Calculated properties

crystal & space group & system & functional & remark & ΔHf [eV per atom] \\
\hline
tetragonal Be4ZnSe5 & I-4m2, no. 119 & - & PET-OMat-S+D3(BJ) (machine-learned potential) & - & -0.7 \\
hexagonal AgCuSe & P63/mmc, no. 194 & - & HSE06 & doubtful: it includes the strain energy of another functional's geometry & -0.2 \\
tetragonal Mg2ZnSe2Te & I-4m2, no. 119 & - & PBEsol & - & -0.9 \\
monoclinic TiPtS3Se & Pm, no. 6 & - & SCAN+rVV10 & - & -1.0 \\
tetragonal W2CrMo & P4/mmm, no. 123 & - & rMS-RPBEl & doubtful: it includes the strain energy of another functional's geometry & 0.1 \\
orthorhombic Ca2SiTe4 & Imma, no. 74 & 46% unlike-species pairs, Imma ordering & HSE06 & doubtful: it includes the strain energy of another functional's geometry & -0.7 \\
orthorhombic Cu3TeF8 & C222, no. 21 & - & r2SCAN & doubtful: it includes the strain energy of another functional's geometry & -1.6 \\
trigonal Hf5TaSiC3 & P3m1, no. 156 & - & r2SCAN & - & -0.6 \\
orthorhombic Mo2AsN & Pmm2, no. 25 & - & MACE-MPA-0 (machine-learned potential) & - & -0.1 \\
orthorhombic TaCrIrNi & Pmmm, no. 47 & - & OFR2 & doubtful: it includes the strain energy of another functional's geometry & -0.3 \\
rhombohedral Y2RuCo3 & R-3m, no. 166 & - & LDA & doubtful & -0.3 \\
rhombohedral ZrV2CrC4 & R3m, no. 160 & - & SevenNet-l3i5 (machine-learned potential) & - & -0.4 \\